At the r2SCAN with HSE06 band edges level, a N dopant on an O site in lanthanum zinc palladium oxide La2ZnPdO6 (P21/c) (4e (0.26, 0.71, 0.04), μi from equilibrium with the host's decomposition phases) shows a formation energy with Fermi level at valence band top (charge +1) of 3.15 eV, a formation energy with Fermi level at valence band top (charge 0) of 4.49 eV and a formation energy with Fermi level at valence band top (charge -1) of 6.50 eV.
At the r2SCAN with HSE06 band edges level, interstitial S in CuScS2 (P3m1) (in the growth that favours it most) (remark: further charges may be stable) shows a formation energy with Fermi level at valence band top (charge 0) of 2.46 eV, a formation energy with Fermi level at valence band top (charge -1) of 4.70 eV and a formation energy with Fermi level at valence band top (charge -2) of 5.72 eV.
At the r2SCAN with HSE06 band edges level, Ag on La's site in La3AgSiSe7 (P63) (in the growth that favours it most) shows a formation energy with Fermi level at valence band top (charge +2) of 1.93 eV, a formation energy with Fermi level at valence band top (charge +1) of 1.68 eV, a formation energy with Fermi level at valence band top (charge 0) of 1.60 eV, a formation energy with Fermi level at valence band top (charge -1) of 2.04 eV and a formation energy with Fermi level at valence band top (charge -2) of 3.00 eV.
At the r2SCAN+rVV10 with HSE06 band edges level, a Te-site vacancy in Ba6Te3SeS2 (C2/m) (Wyckoff position 2a at (0, 0, 0), chemical potentials most favourable to the defect) (remark: further charges may be stable) shows a formation energy with Fermi level at valence band top (charge +2) of -3.27 eV and a formation energy with Fermi level at valence band top (charge +1) of -1.93 eV.